Calculated properties

* gas-phase dissociative electron attachment e⁻ + InH(NEt2) → InH + NEt2⁻: PBE0-D3(BJ)//ωB97X-D3(BJ) (remark: not checked against measurements) thermochemical threshold energy at 0 K 0.45 eV
* the gas-phase dissociative electron attachment e⁻ + SiCl(OSiH3) → Si(OSiH3)⁻ + Cl: r2SCAN-D4//ωB97X-D3(BJ) (remark: not checked against measurements) thermochemical threshold energy at 0 K 3.68 eV
* gas-phase dissociative ionization e⁻ + HfCp(NH2) → HfCp + NH2⁺ + 2 e⁻: ωB97M-V//ωB97X-D3(BJ) (remark: not checked against measurements; spin-contaminated) thermochemical threshold energy at 0 K 15.63 eV
* gas-phase dissociative ionization e⁻ + Si(OtBu) → Si⁺ + OtBu + 2 e⁻: B2GP-PLYP-D3(BJ)//ωB97X-D3(BJ) (remark: not checked against measurements) thermochemical threshold energy at 0 K 12.64 eV
* gas-phase dissociative ionization e⁻ + WCp2H2 → WCp2H + H⁺ + 2 e⁻: ωB97M-V//ωB97X-D3(BJ) (remark: not checked against measurements) thermochemical threshold energy at 0 K 16.52 eV
* reaction CF3Br(g) + e⁻ → CF2Br⁺(g) + F(g) + 2e⁻: B2GP-PLYP-D3(BJ)//ωB97X-D3(BJ) (remark: this method's mean absolute error is over its lab check's limit) thermochemical threshold energy at 0 K 13.44 eV
* the gas-phase dissociative ionization e⁻ + B(NH2)2 → B(NH2)⁺ + NH2 + 2 e⁻: CCSD(T)//ωB97X-D3(BJ) (remark: not checked against measurements) thermochemical threshold energy at 0 K 12.86 eV
* the gas-phase ion-pair formation e⁻ + MoF5(NHtBu) → MoF5⁻ + NHtBu⁺ (rearranged) + e⁻: PBE0-D3(BJ)//ωB97X-D3(BJ) (remark: not checked against measurements) thermochemical threshold energy at 0 K 3.87 eV
* gas-phase dissociative ionization e⁻ + Zn(nPr) → Zn⁺ + nPr + 2 e⁻: ωB97M-V//ωB97X-D3(BJ) (remark: not checked against measurements) thermochemical threshold energy at 0 K 9.89 eV
* gas-phase dissociative electron attachment e⁻ + Rh(Me-amd)2 → Rh(Me-amd) + Me-amd⁻, Me-amd: N,N'-dimethylacetamidinato: ωB97M-V//ωB97X-D3(BJ) (remark: not checked against measurements; a ground state's spin is unsure) thermochemical threshold energy at 0 K 2.18 eV
* gas-phase ion-pair formation e⁻ + NHiPr → NiPr⁺ (rearranged) + H⁻ + e⁻, parent molecule: isopropylaminyl radical: ωB97M-V//ωB97X-D3(BJ) (remark: not checked against measurements) thermochemical threshold energy at 0 K 9.25 eV
* reaction IrI3(g) + e⁻ → IrI2⁺(g) + I(g) + 2e⁻: B2GP-PLYP-D3(BJ)//ωB97X-D3(BJ) (remark: not checked against measurements; includes a large, rough spin-orbit shift; a ground state's spin is unsure) thermochemical threshold energy at 0 K 10.58 eV
* the gas-phase dissociative ionization e⁻ + ZnH(CF3) → Zn(CF3)⁺ + H + 2 e⁻: PBE0-D3(BJ)//ωB97X-D3(BJ) (remark: not checked against measurements) thermochemical threshold energy at 0 K 11.35 eV
* gas-phase ion-pair formation e⁻ + AlMe2(CF3) → AlMe2⁺ + CF3⁻ + e⁻: B2GP-PLYP-D3(BJ)//ωB97X-D3(BJ) (remark: not checked against measurements) thermochemical threshold energy at 0 K 7.93 eV
* H⁺ fragment ion production via e⁻ + IrO2H2 → IrO2H + H⁺ + 2e⁻ in the gas phase: PBE0-D3(BJ)//ωB97X-D3(BJ) (remark: not checked against measurements) thermochemical threshold energy at 0 K 15.53 eV
* gas-phase ion-pair formation e⁻ + ZnH(SMe) → Zn(SMe)⁺ + H⁻ + e⁻: ωB97M-V//ωB97X-D3(BJ) (remark: not checked against measurements) thermochemical threshold energy at 0 K 10.35 eV